{"formula": "a-HfO2 with F coverage of 6.7 nm⁻²", "case": "surface Hf atom (bonded to 5 O and F, and to N of the adsorbate; 3.3 Å below the adsorbate-free surface's top heavy atom) beside intact adsorbed SiMe3(NMe2), surface coverage 0.84 nm⁻²", "xc": "HSE06 ΔSCF on r²SCAN+rVV10 geometries", "remark": "its lab check passed, but had no case like this; one small patch, and a learned potential made the glass; the surface is metastable, as it has a lower form; less sure for a transition metal in a compound", "Hf 4f7/2 binding energy shift relative to the substrate peak [eV]": 0.67}